First-principles data

- VNbCSi (space group R3m), under biaxial strain of -0.5% in the (0001) plane: PET-OMat-S (machine-learned potential) volume 12.9 Å3/atom
- AuPd₃Sn₄ intermetallic (space group C2/m): PET-OMat-S (machine-learned potential) ΔEf -0.43 eV per atom